With hybrid DFT (HSE06), we obtain for Y on C's site in C [Fd-3m] (in its lowest form at each charge) (remark: the spin is unsure) a trap level E_t − E_v (+1/0) of 1.16 eV, a dε(+1/0)/dP, referenced to the VBM of 1 meV/GPa and a pressure coefficient of the energy separation from the (+1/0) level up to the CBM of 4 meV/GPa.
Calculations on RhCl(CO)3(g) dissociating to RhCl(CO)2(g) and CO(g) with ωB97M-V//ωB97X-D3(BJ) (remark: not checked against measurements) yield a dissociation energy at 0 K of 1.29 eV.
With DD-PBE0, we obtain for fluorine substituting for oxygen in amorphous indium gallium zinc oxide (In:Ga:Zn = 1:3:2) (O site, original bond lengths 1.87 Å (Ga), 2.07 Å (In), 2.07 Å (In), Fermi energy at the CBM, relative to ½F2 and ½O2) (remark: a learned potential made the glass; not checked against measurements; one site in one model) a formation energy in charge state +1 of -0.07 eV.
With r2SCAN+rVV10, we obtain for an isolated slab with 8 metal-atom layers built from bulk ferroelectric Pca21 ZrO2 in the (011) orientation (c as the polar axis, 3 O removed from each side per 38 Å² cell, 2 F added for every O removed) (remark: not checked against measurements) a bulk energy difference ΔE, parent phase minus monoclinic (P21/c) phase of 34.8 meV per cation and an E_vac(P+ face) − E_vac(P− face) of -1.73 eV.
Calculations on bis(cyclopentadienyl)dihydridomolybdenum adsorbed on a full inhibitor layer of butanethiol (bound by BuSH → C4H9* + S* + ½ H2; 2.7 per nm²), less one molecule per cell, on clean (110) facet of W (1.48 nm² supercell) with transition-state theory on r2SCAN+rVV10 (remark: not checked against measurements; with estimated vibrations) yield an Arrhenius activation energy of molecular desorption at 250 °C of 2.85 eV, a log10 of the frequency factor for molecular desorption in s⁻¹ at 250 °C of 17.9, a log10(k_des/s⁻¹) for molecular desorption at 150 °C of -16.1, a log10(k_des/s⁻¹) for molecular desorption at 250 °C of -9.6 and a log10(k_des/s⁻¹) for molecular desorption at 350 °C of -5.2.
Calculations on InP [F-43m] (in shear on (111) along [11-2], other stresses relaxed) with DFT (r2SCAN) yield a relative volume change at 21% shear strain of -1.5 %, a relative volume change at 24.5% shear strain of -2.0 %, a relative volume change at 28% shear strain of -2.7 %, a relative volume change at 31.5% shear strain of -3.4 %, a relative volume change at 35% shear strain of -4.2 % and a relative volume change at 38.5% shear strain of -5.2 %.
Calculations on a shorted TiN/PbTiO3/TiN ferroelectric capacitor (tetragonal P4mm film, all layers (001)-oriented) (16 cation planes thick, ending in TiO2 below and PbO above, rock-salt TiN strained to fit the film, abrupt single-domain model, polarized away from the top interface) with RPBE on r2SCAN+rVV10 geometries (remark: not checked against measurements; the electrode is strained by up to 8.1%; sensitive to the k-mesh; carriers spilled into the film in r2SCAN+rVV10, so barriers and fields reflect a pinned band edge, not the interface) yield an out-of-plane electric field E_film (negative if opposed to the polarization P) of -0.7 MV/cm.
Calculations on an In dangling bond (backed by two As and one O) with added OH near the interface of HfO2 on In-terminated InAs(001) (0.2 Å below interface 1 on the InAs side, top HfO2/cation-terminated InAs(001) interface) with HISS (remark: one site in one model; the site was built around H, so may be tight; a lower structure may be missing; the passivant also bonds to other atoms; a nearby site is lower; a lower state of another sort isn't counted; not checked against measurements) yield a passivation reaction energy (negative if exothermic) exchanging atoms with O2 molecules and H2 molecules (Fermi level at mid-gap of InAs) of -2.81 eV and a passivation reaction energy (negative if exothermic) from H2O, releasing 1/2 H2 (Fermi level at mid-gap of InAs) of -0.06 eV.
With DFT (r2SCAN), we obtain for a germanium-for-titanium substitution (Ge_Ti) in anatase titanium(IV) oxide (charge 0, atom: O with 1 Ge at 1.89 Å and 2 Ti at 1.92 to 2.03 Å, 1.9 Å from the defect) an O Bader charge q (ground state) of -1.21 e and an O Bader charge variation ΔQ with respect to the perfect lattice of -0.04 e.
Calculations on gaseous CH3NH2 with ωB97X-D3(BJ) yield a dipole moment of 1.41 D.
With r2SCAN+rVV10, we obtain for the etch step (*O)SiF3 + CH3F(g) → *OCH3 + SiF4(g) (CH3F breaking the last Si-O back bond; once the site has reacted with 2 HF) on α-cristobalite SiO2(101) with 4.9 single silanols per nm² (1.63 nm² cell) (remark: this method missed its lab check on barriers; a higher saddle may lie on the way; the saddle covers only a later part of the step) an intrinsic activation barrier (referenced to the adsorbed reactants) of 2.48 eV and a transition-state energy relative to the separated reactants of 2.07 eV.
With RPBE, we obtain for an isolated surface vacancy on fcc-Ir(210) (larger supercell (180 sites), unreconstructed surface) (remark: the same calculation in r2SCAN missed its lab check on pure metals' adatoms; this ideal face wouldn't be stable in equilibrium) a migration energy barrier in the [001] direction of 1.28 eV and a migration barrier across [001] of 1.32 eV.
Calculations on thermal ALD growth of Mo on the Mo(110) surface by alternating Mo(η6-C6H5Et)2 and O3 pulses (doses: 10 Pa for 2 s then 100 Pa for 10 s, with 5 s purges, PhEt: ethylbenzene) with a mean-field microkinetic model on optB88-vdW//rev-vdW-DF2 (worse than guessing on published processes) (remark: this model missed its lab check; the model has no sink for the precursor's carbon, so any that stays limits growth; saturation is unsure, as dense layers rebuild the surface; self-limited growth) yield a net number of Mo atoms deposited per unit area per cycle at 400 °C of 1.2 atoms/nm².
Calculations on an In atom (with a share of the trapped electrons; neighbours O at 2.13, 2.16, 2.20 and 2.32 Å; nearest metal Ga at 3.11 Å; 1.41 Å from the defect) at an O vacancy (charge 0; the missing O was bonded to 3 In and 1 Zn; nearest metals In at 1.4 Å, In at 2.0 Å, In at 2.7 Å, Zn at 2.7 Å and Ga at 3.1 Å) in a-InGaZnO4 cooled at a rate of 3 × 10¹² K/s with DFT (r2SCAN) (remark: a learned potential made the glass; it may ionize in a larger cell) yield a n_s(defect) − n_s(no defect) within the same atom's sphere of 0.17.
With HSE06 (relaxed in HSE06), we obtain for O_i defect in amorphous In-Ga-Zn oxide, cation ratio In:Ga:Zn = 3:2:1 (peroxide configuration when the defect charge is 0, one O coordinated to In at 2.13 and 2.27 Å, the other to In at 2.23, 2.25 and 2.34 Å) (remark: a learned potential made the glass; not checked against measurements, and a related check on crystals missed; one site in one model) an effective Hubbard correlation energy U of the defect of -0.65 eV.
With RPBE at r2SCAN's lattice, we obtain for the titanium–fluorine complex (Ti_Hf–F_O) in HfSiO4 (hafnium(IV) silicate) [#141] (Cs geometry, charge q = +1) a fluorine–silicon bond distance in the defect center of 1.662 angstrom.